Simulation summary

Calculations on a C atom (bonded to 3 H and C; 1.9 Å above the adsorbate-free surface's top heavy atom) of intact adsorbed ZnEt2 on fluorinated monoclinic HfO2(-111), with 18.3 F per nm² (coverage 0.76 per nm²) with r²SCAN ΔSCF on r²SCAN+rVV10 geometries (remark: not checked against measurements; the surface is metastable, as it has a lower form; a bond of the surface opens) yield a C 1s chemical shift with respect to C bonded to 3 H and C in diethylzinc vapor of -0.53 eV, an initial-state part of the C 1s shift (relative to C bonded to 3 H and C in gaseous ZnEt2) of 0.43 eV and a final-state (screening) part of the C 1s shift relative to C bonded to 3 H and C in gaseous ZnEt2 of -0.96 eV.